DFT results

amorphous Al2O3 surface at a coverage of 7.2 OH per nm², surface Al atom (bonded to 5 O, and to N of the adsorbate; 1.9 Å below the adsorbate-free surface's top heavy atom) beside intact adsorbed benzotriazole, coverage 0.90 per nm² / HSE06 ΔSCF on r2SCAN+rVV10 geometries (remark: its lab check passed, but had no case like this; one small patch, and a learned potential made the glass; the surface is metastable, as it has a lower form) / Al 2p3/2 CLS relative to the substrate component: 0.55 eV